| Compound | Symmetry | System | Functional | Remark | Surface energy per unit area [J/m2] | measured |
|---|---|---|---|---|---|---|
| ordered W0.5Mo0.5 | Imma | (001) surface, film thickness 4.4 Å | LDA | doubtful: it includes the strain energy of another functional's geometry | 3.23 | - |
| zinc-blende ZnSe | F-43m | (110) surface, 11.9 Å film | CHGNet 0.3.0+D3(BJ) (machine-learned potential) | - | 0.51 | surface energy = 0.6 J/m² ((110) face, fracture energy, fracture experiments) |
| Zr3C2N | P6322 | (10-10) surface, film thickness 14.6 Å | LDA | doubtful: it includes the strain energy of another functional's geometry | 3.13 | - |
| wurtzite InN | P63mc | (10-10) surface, film thickness 9.2 Å | PBE+D3 | - | 1.41 | - |